Simulation summary

Rh(acac)(CO)2 adsorbed on Si-terminated MnP-type RhSi(011) (axes b < a < c), acac: acetylacetonate | detailed balance with unit sticking on rev-vdW-DF2 (remark: this method missed its lab check on binding energies) | log10 of the desorption rate constant in s⁻¹ at 200 °C: -12.3 | log10 of the desorption rate constant in s⁻¹ at 300 °C: -6.9 | log10 of the desorption rate constant in s⁻¹ at 400 °C: -3.2
tetragonal P42/nmc Hf0.5Zr0.5O2 with Al substituting 6.25% of the cation sites and charge-compensating vacancies on 1.56% of the O sites, in-plane lattice fixed to the polar phase's (111) plane at +1% biaxial strain, most stable orientation of this phase, one Hf15Zr15Al2O63 special quasirandom structure | DFT-r2SCAN (remark: the same calculation in r2SCAN+rVV10 missed its lab check; the tetragonal cell is distorted, and is tetragonal only on average) | orientationally averaged static dielectric constant, clamped cell: 58.4 | out-of-plane static dielectric constant (constant strain, fourfold axis ~55° from the surface normal): 73.4 | smallest principal static relative permittivity, strain-clamped: 18.7 | intermediate principal component of the static permittivity tensor (clamped): 49.3 | largest principal static ε_r at constant strain: 107.2
bare α-Al2O3(0001), C atom (in C2H6N; bonded to 3 H and N; one of 2 alike) of reacted SiMe2(NMe2)2 (split into C4H12NSi (on Al and O) and C2H6N (on Al)), coverage 0.73 per nm² | PBEsol ΔSCF on r²SCAN+rVV10 geometries (remark: its lab check passed, but had no case like this; other products may be lower) | C 1s binding energy (referenced to the vacuum level of the adsorbate-free surface, calibrated to one measured line): 289.88 eV
SiHCl3 adsorbed on W(110), with half a layer of O in threefold hollows (2×1), coverage 0.88 per nm², reacted: split into SiHCl2 (on O) and Cl (on W), 1 Si-Cl bond opened | r²SCAN+rVV10 (remark: not checked against measurements; other products may be lower) | adsorption energy with surface reaction, referenced to the gas-phase molecule (exothermic negative): -1.66 eV